Calculated properties

We ran DFT (r2SCAN) on Pd6CaSb4 (space group P-6m2) and found that its (ρλ)_max (worst transport axis) is 20.8 ×10⁻¹⁶ Ω m².
We ran DFT (r2SCAN) on CuY2Ge4 (space group Amm2) and found that its ε″ (interband, 3 eV) is 15 and its ε″ (interband, 5 eV) is 9.9.